Task: estimate the MACE-MPA-0 (machine-learned potential) result for SrSbAsO6 [#149].
Answer: shear modulus (Hill average) 50.95 GPa, Young's modulus (Hill average) 131.0 GPa, elastic constant C11 241.6 GPa, elastic constant C12 107.9 GPa, elastic constant C13 45.26 GPa and elastic constant C33 119.2 GPa

Q: What does DFT (r2SCAN) give for BaPt2Zn2 [I4/mmm]?
A: The lattice constant a is 4.360 Å and the lattice constant c is 10.99 Å.

Q: What does PET-OMAD-S (machine-learned potential) give for Cu4Hf3Si4 [#71]?
A: The volume is 14.3 Å³ per atom.

Task: estimate the DFT (LDA) result for ScLuO2(11-20) [#166] (6.9 Å thin film).
Answer: work function 2.85 eV